Simulation summary

Formula & Case & Method & Remark & (-1/-2) charge transition level above the Ge VBM [eV] \\
\hline
oxygen vacancy near the interface of germanium (001) with HfO$_{2}$ & located 0.4 Å into the amorphous HfO$_{2}$ film from interface 1, the upper (001) germanium surface & TASK & one site in one model; a metastable level in HSE06; includes a wider rearrangement of the stack; the same calculation in HSE06 missed its lab check & 0.55 \\